DFT results

Q: What does r²SCAN give for Sr4Cu2ScInO6Se2 (space group P21/m)?
A: The calculated bandgap energy is 1.74 eV.